DFT results

optPBE-vdW gives orthorhombic KLiSe (Pnma) a formation energy of -1.3 eV atom⁻¹.
r2SCAN+rVV10 gives NiAsS (Pmn21) a formation energy of -0.4 eV atom⁻¹.